Calculated properties

monoclinic WTiO4(001) surface (space group P21), slab thickness = 10.1 Å; WC; calculated E_gap 0.3 eV
PdF4 (space group Fdd2), (100) surface, 6.9 Å film; r2SCAN; electron affinity χ 9.0 eV
wolframite nickel(II) tungstate, Y substitutional on W (Y_W), 1 of 4 replaced; PBEsol (remark: not the ground state); substitution energy E_sub -0.2 eV
Ti3CrC4 (space group R-3m); PBEsol+DMFT; maximum PM-phase persistent d-shell moment 0.636 Bohr magnetons; instantaneous d-shell moment (maximum over sites) 2.008 Bohr magnetons
trigonal ZrTaSe4 (space group P-3m1); HISS; density of electronic states g(E) within roughly 0.4 eV on either side of the Fermi level 0.285 states/eV per atom
hexagonal Y3NiAl3Ge2(10-10) surface (space group P-62m), slab thickness = 6.0 Å; r2SCAN; density of electronic states g(E) within roughly 0.2 eV on either side of the Fermi level 0.349 states/eV per atom
monoclinic La6SbTe3S2(010) surface (space group C2/m), slab thickness = 13.0 Å; BEEF-vdW; density of electronic states g(E) within roughly 0.2 eV on either side of the Fermi level 0.794 states/eV per atom
monoclinic PdPt5Cu4 (space group P2/m); EAM (force field); volume per atom 14 Å³/atom
tetragonal CoPtNi2 (space group P4/mmm); r2SCAN; lattice parameter along the a axis 3.623 Å; lattice parameter c 3.659 Å
orthorhombic Ga5As3Se3 (space group Pmm2); PBEsol; B0 47 GPa
orthorhombic Rh5NiAl6 (space group Immm); HSE06; volume per atom 13 Å³/atom
trigonal Sn5Ge5Si2 (space group P3m1), Al substitutional on Ge (Al_Ge) (site 1 of 5), 1 of 15 replaced; TM (remark: doubtful); total spin magnetic moment of the cell 0.337 Bohr magnetons; largest on-site spin moment 0.023 Bohr magnetons
monoclinic CsAgAu2Se2 (space group C2/m), neutral Se on the Ag site (Se_Ag), cell size N_atoms = 36; r2SCAN+D3(BJ) (remark: doubtful: the moment doesn't fit the electron count, so bands are partly filled on this k-mesh); calculated maximum bandgap in the neighbourhood of the Fermi energy 1.844 eV; calculated E_LUMO − E_HOMO 0.000 eV
SnZnSSe (space group R3m); rev-vdW-DF2; enthalpy of formation -0.5 eV atom⁻¹
tetragonal MgHgSn2P4 (space group I-4), In substitutional on Sn (In_Sn) (site 2 of 2), 1 of 8 replaced; PBEsol; calculated maximum bandgap in the neighbourhood of the Fermi energy 0.528 eV; calculated E_LUMO − E_HOMO 0.000 eV
Ni2SnSb (space group P-6m2), (11-20) surface, 7.8 Å film; r2SCAN+rVV10; surface energy γ 1.5 J/m^2